Computed values

Crystal	System	Functional	Remark	Result
pristine NiAl (110) facet	Cl atom (bonded to W, and to Al of the surface; Cl-W 2.72 Å, Cl-surface Al 2.27 Å) of intact adsorbed WOCl4, adsorbed at an areal density of 1.08/nm²	r²SCAN ΔSCF on r²SCAN+rVV10 geometries	not checked against measurements; partly dissociated, with a bond stretched by over 18%	core-level Cl 2p3/2 binding-energy shift (relative to Cl bonded to W in gaseous WOCl4, after adding the adsorbate-free surface's work function) -2.83 eV; initial-state part of the Cl 2p3/2 shift (relative to Cl bonded to W in gaseous WOCl4, after adding the adsorbate-free surface's work function) -0.64 eV; final-state (screening) part of the Cl 2p3/2 shift (relative to Cl bonded to W in gaseous WOCl4, after adding the adsorbate-free surface's work function) -2.19 eV
amorphous HfO$_2$ surface with OH at an areal density of 6.7 nm⁻²	Cl atom (bonded to Ta) of intact adsorbed TaCl5, adsorbed at an areal density of 0.84/nm²	HSE06 ΔSCF on r²SCAN+rVV10 geometries	not checked against measurements; one small patch, and a learned potential made the glass; a bond of the surface opens	core-level Cl 2p3/2 binding-energy shift (relative to Cl bonded to Ta in gaseous TaCl5, a mean over 5 such atoms) -2.21 eV
O-covered Mo(110) (0.50 ML, threefold sites, 2×1)	Cl atom (bonded to 3 Mo of the surface) of reacted TaCl5 (split into Cl4Ta (on Mo and O) and Cl (on Mo)), adsorbed at an areal density of 0.89/nm²	RPBE ΔSCF on r²SCAN+rVV10 geometries	not checked against measurements; other products may be lower	core-level Cl 2p3/2 binding-energy shift (relative to Cl bonded to Ta in gaseous TaCl5, a mean over 5 such atoms, after adding the adsorbate-free surface's work function) -2.01 eV
pristine GaAs (110) facet	Cl atom (in Cl2HSi; bonded to Si; one of 2 alike) of reacted SiHCl3 (split into Cl2HSi (on As) and Cl (on Ga)), adsorbed at an areal density of 0.74/nm²	r²SCAN ΔSCF on r²SCAN+rVV10 geometries	not checked against measurements; other products may be lower	core-level Cl 2p3/2 binding-energy shift (relative to Cl bonded to Si in gaseous SiHCl3) -1.70 eV; initial-state part of the Cl 2p3/2 shift (relative to Cl bonded to Si in gaseous SiHCl3) 0.03 eV; final-state (screening) part of the Cl 2p3/2 shift (relative to Cl bonded to Si in gaseous SiHCl3) -1.73 eV